crystal  symmetry  system  functional  remark  theoretical E$_{gap}$ [eV]  expt.
W2Se3S  Cm  +1.6% biaxial strain in the (001) plane  rev-vdW-DF2  -  0.88  -
ZrSi$_3$O$_8$  R3m  pressurized to 0.5 GPa  HSE06@PBE  -  6.14  -
rhombohedral gallium fluoride  -  -  DFT-PBEsol  -  4.63  band gap = 9.8 eV
ScInN2  R-3m  +1.2% biaxial strain in the (0001) plane  DFT-PBE  -  1.89  -
ordered Sn$_{2.5}$Ge$_{0.5}$C$_2$  R3m  pressurized to 15 GPa  DFT-PBEsol  -  0.00  -
Co$_5$Pd  R32  -3% [1-100] uniaxial strain  DFT-PBEsol  -  0.00  -
YGaAlN$_3$  P2$_1$  -  PW91  -  2.49  -
CaPt$_5$  P6/mmm  (11-20) in-plane biaxial strain of +1%  DFT-PBEsol  -  0.00  -
tin monoxide  Cmc2$_1$  pressurized to 3 GPa  PBE+D3(BJ)  -  0.94  SnO (P4/nmm) at ambient pressure: band gap = 0.7 eV
ordered GaTe$_{0.25}$Se$_{0.5}$S$_{0.25}$  P3m1  -  HSE06@PBE  -  1.26  -
Hg2SeTe  P3m1  on the lattice of Cd2SeTe  PBE0  doubtful: the k-mesh, or the interpolation on it, may be too coarse  0.62  -
La3TaO7  Cmmm  +0.5% biaxial strain in the (001) plane  HSE06@PBE  -  5.30  unstrained La3TaO7 (orthorhombic weberite, Cmcm): band gap = 4.6 eV
ordered Sn$_{0.5}$Si$_{0.5}$C  P3m1  (0001) in-plane biaxial strain of -2.25%  GW (G0W0@PBE)  -  2.12  -
CuGaI4  I-4  +1.5% biaxial strain in the (001) plane  HSEsol  -  2.81  -
ordered Ga$_{0.75}$Al$_{0.25}$P  P3m1  +1% [0001] uniaxial strain  HSE06@PBE  -  2.13  -
CaMgFeH$_6$  F-43m  (110) in-plane biaxial strain of +1.5%, no out-of-plane cell relaxation  HSEsol  -  3.87  -
β-germanium nitride  -  -  HSE06@PBE  -  3.63  -
AlSb  F-43m  +1% biaxial strain in the (111) plane  HSE06@PBE  -  1.64  unstrained AlSb (zincblende, F-43m): band gap = 1.63 eV
Cd2Ga2O5  P-3m1  at 2 GPa  GW (G0W0@PBE)  -  1.60  -
ordered Si$_{2.5}$Ge$_{1.5}$C  I-4m2  (001) in-plane biaxial strain of +3%, no out-of-plane cell relaxation  DFT (r2SCAN)  -  0.00  -
ordered Mg$_{0.5}$Zn$_{0.5}$O  Cm  pressurized to 2 GPa  WC  -  1.93  Mg0.5Zn0.5O (alloy): band gap = 4.5 eV (film, metastable solid solution)
Mo$_3$Fe$_3$Ga$_2$  R-3m  -  DFT-PBEsol  -  0.00  -
Sr$_2$ZrSnO$_6$  P4/mmm  pressurized to 3 GPa  DFT-PBEsol  -  2.51  -
CSi5N8  F-43m  -  hybrid DFT (HSE06)  -  3.34  -
zinc-blende gallium nitride  -  (001) in-plane biaxial strain of +1%  HSE06@PBE  -  2.88  unstrained GaN (cubic, F-43m): band gap = 3.3 eV
ordered Si$_{0.5}$Ge$_{0.25}$Sn$_{0.25}$  P-4m2  -1.6% [110] uniaxial strain  LAK  -  0.63  -
hexagonal GST  -  in the Ge$_2$Bi$_2$Te$_5$ lattice  HSE06@PBE  -  0.75  unstrained Ge2Sb2Te5 (hexagonal, P-3m1): optical gap = 0.5 eV
RuCu3  P-6m2  on the lattice of NiCu3  WC  -  0.00  -
YAlInN$_3$  P3m1  -  GW (G0W0@PBE)  -  2.31  -
rock-salt thallium iodide  -  -  PBEsol0  -  2.98  TlI (Cmcm): band gap = 2.8 eV
ordered Hf$_{0.5}$Zr$_{0.5}$SiO$_4$  I-4m2  (001) in-plane biaxial strain of +0.8%  PBE0@PBE  -  7.52  -
antifluorite magnesium germanide  Fm-3m  pressurized to 1 GPa  DFT (r2SCAN)  -  0.42  Mg2Ge (Fm-3m) at ambient pressure: band gap = 0.55 eV (polycrystal, thermal gap, extrapolated to 0 K)